Task: estimate the PBEsol+DMFT result for Pt on the Ni site in BaNiO₃ [P6₃mc, no. 186] (substitution level 1/6).
Answer: maximum PM-phase persistent d-shell moment 0.053 μB and max. instantaneous d moment 1.184 μB

Q: What does PBEsol+DMFT give for neutral interstitial K in KCrS₂ [R3m, no. 160] (periodic cell with 28 atoms)?
A: The maximum PM-phase persistent d-shell moment is 3.419 μB and the max. instantaneous d moment is 3.590 μB.

Task: estimate the PBEsol+DMFT result for Mn₄Ru₈SbAs₃ [Pm3̄m, no. 221].
Answer: maximum PM-phase persistent d-shell moment 3.577 μB and max. instantaneous d moment 3.728 μB

Q: What does PBEsol+DMFT give for a neutral Ba interstitial in Ba3YFe2O9 [P-3m1] (30-atom cell)?
A: The maximum PM-phase persistent d-shell moment is 4.523 μB and the max. instantaneous d moment is 4.571 μB.

Task: estimate the PBEsol+DMFT result for Cr on the Mn site in MnGa₂Se₄ [I4̄, no. 82] (substitution level 1/5).
Answer: maximum PM-phase persistent d-shell moment 4.798 μB and max. instantaneous d moment 4.820 μB

Task: estimate the PBEsol+DMFT result for a neutral I-on-Pd antisite in Cs2PdI2Br4 [I4/mmm] (36-atom cell).
Answer: maximum PM-phase persistent d-shell moment 0.186 μB and max. instantaneous d moment 0.907 μB

Q: What does PBEsol+DMFT give for Br on the B site in alpha-MoB₂ [P6/mmm, no. 191] (substitution level 1/16)?
A: The maximum PM-phase persistent d-shell moment is 0.142 μB and the max. instantaneous d moment is 1.778 μB.

Q: What does PBEsol+DMFT give for the (110) surface of ZrPd2In [Fm-3m] (6.9 Å film)?
A: The maximum PM-phase persistent d-shell moment is 0.010 μB, the max. instantaneous d moment is 0.786 μB and the quasiparticle mass enhancement 1/Z is 1.010.

Task: estimate the PBEsol+DMFT result for MnRu₄Ir [Pm, no. 6].
Answer: maximum PM-phase persistent d-shell moment 1.663 μB, max. instantaneous d moment 2.606 μB and quasiparticle mass enhancement 1/Z 1.996

Q: What does PBEsol+DMFT give for a SrMn₂F₆(0 1 0) slab [C2/m, no. 12] (film thickness 4.1 Å) (remark: not the ground state)?
A: The maximum PM-phase persistent d-shell moment is 4.909 μB and the max. instantaneous d moment is 4.918 μB.

Q: What does PBEsol+DMFT give for L10 VIr [P4/mmm, no. 123]?
A: The maximum PM-phase persistent d-shell moment is 0.302 μB and the max. instantaneous d moment is 1.865 μB.

Q: What does PBEsol+DMFT give for NbVMoSi [Ama2, no. 40]?
A: The maximum PM-phase persistent d-shell moment is 0.193 μB, the max. instantaneous d moment is 1.856 μB and the quasiparticle mass enhancement 1/Z is 1.181.

Q: What does PBEsol+DMFT give for a neutral Sn-on-Mn antisite in BaMn2Sn2 [I4/mmm] (25-atom cell)?
A: The maximum PM-phase persistent d-shell moment is 3.576 μB and the max. instantaneous d moment is 3.694 μB.

Q: What does PBEsol+DMFT give for the (010) surface of FePt3Ga [C2/c] (14.5 Å film)?
A: The maximum PM-phase persistent d-shell moment is 2.887 μB and the max. instantaneous d moment is 3.021 μB.

Q: What does PBEsol+DMFT give for Nb on the Ag site in delafossite AgInO₂ (substitution level 1/7)?
A: The maximum PM-phase persistent d-shell moment is 1.917 μB and the max. instantaneous d moment is 2.223 μB.

Task: estimate the PBEsol+DMFT result for Ag₂Cr₂TiSe₆ [P3̄1m, no. 162].
Answer: maximum PM-phase persistent d-shell moment 3.184 μB and max. instantaneous d moment 3.413 μB

Q: What does PBEsol+DMFT give for a thin film exposing the (100) face of Co₂Pd₂Ni₅ (thickness t ≈ 10 Å (ordered-cell indices), Pt substitution at the outermost Co sites)?
A: The maximum PM-phase persistent d-shell moment is 1.535 μB, the max. instantaneous d moment is 1.855 μB and the quasiparticle mass enhancement 1/Z is 3.098.

Q: What does PBEsol+DMFT give for O on the B site in τ-Co₂₀Al₃B₆ (substitution level 1/6)?
A: The maximum PM-phase persistent d-shell moment is 0.861 μB and the max. instantaneous d moment is 1.619 μB.

Task: estimate the PBEsol+DMFT result for a neutral vacancy on the O sublattice (6-fold site) in Ba₂CuWO₆ [I4/mmm, no. 139] (periodic cell with 30 atoms).
Answer: maximum PM-phase persistent d-shell moment 0.000 μB and max. instantaneous d moment 0.205 μB

Q: What does PBEsol+DMFT give for a neutral Mn-on-P antisite in MnMoP2 [P63/mmc] (32-atom cell)?
A: The maximum PM-phase persistent d-shell moment is 2.226 μB and the max. instantaneous d moment is 2.724 μB.

Task: estimate the PBEsol+DMFT result for O on the P site in ZrFe₄P₂ [P4₂/mnm, no. 136] (substitution level 1/8).
Answer: maximum PM-phase persistent d-shell moment 0.672 μB and max. instantaneous d moment 1.915 μB

Q: What does PBEsol+DMFT give for Sb on the Au site in CrMn₂AuN [P2, no. 3] (substitution level 1/6)?
A: The maximum PM-phase persistent d-shell moment is 3.143 μB and the max. instantaneous d moment is 3.406 μB.

Task: estimate the PBEsol+DMFT result for MoCo₈ [I4/mmm, no. 139].
Answer: maximum PM-phase persistent d-shell moment 0.474 μB, max. instantaneous d moment 1.762 μB and quasiparticle mass enhancement 1/Z 1.809

Q: What does PBEsol+DMFT give for MgNi2AsO6 [R3]?
A: The maximum PM-phase persistent d-shell moment is 1.686 μB and the max. instantaneous d moment is 1.818 μB.

Task: estimate the PBEsol+DMFT result for LiScRu2O6 [Pmc21].
Answer: maximum PM-phase persistent d-shell moment 1.070 μB, max. instantaneous d moment 1.826 μB and quasiparticle mass enhancement 1/Z 2.232

Task: estimate the PBEsol+DMFT result for LiAgPbMnCl₆ [R3, no. 146].
Answer: maximum PM-phase persistent d-shell moment 4.870 μB and max. instantaneous d moment 4.883 μB

Q: What does PBEsol+DMFT give for Hf substituting for V (13-fold site) in V2P [Pnma] (1 in 16)?
A: The maximum PM-phase persistent d-shell moment is 0.261 μB and the max. instantaneous d moment is 1.880 μB.

Task: estimate the PBEsol+DMFT result for a PdTl₂(1 0 1) slab [I4/mcm, no. 140] (film thickness 4.4 Å).
Answer: maximum PM-phase persistent d-shell moment 0.016 μB and max. instantaneous d moment 0.644 μB

Q: What does PBEsol+DMFT give for a TiNbAu(0 0 1) slab [P4/nmm, no. 129] (film thickness 9.2 Å)?
A: The maximum PM-phase persistent d-shell moment is 0.241 μB, the max. instantaneous d moment is 1.747 μB and the quasiparticle mass enhancement 1/Z is 1.169.

Task: estimate the PBEsol+DMFT result for La₂Ir₄CoAs₃ [P4̄m2, no. 115].
Answer: maximum PM-phase persistent d-shell moment 1.172 μB and max. instantaneous d moment 1.707 μB

Task: estimate the PBEsol+DMFT result for Hf substituting for Ti in TiRh3In2 [P4/mmm] (1 in 4).
Answer: maximum PM-phase persistent d-shell moment 0.085 μB and max. instantaneous d moment 1.520 μB

Task: estimate the PBEsol+DMFT result for Pb on the Cr site in A15 Cr₃Ge (substitution level 1/24).
Answer: maximum PM-phase persistent d-shell moment 0.436 μB and max. instantaneous d moment 2.026 μB